formula	system	method	remark	calculated band gap [eV]
MoO2	thin film exposing the (111) face, about 8 Å thick, with S for the outermost O	DFT-HSE06	doubtful: the run may have ended in a false, metastable or unconverged electronic or spin state	1.19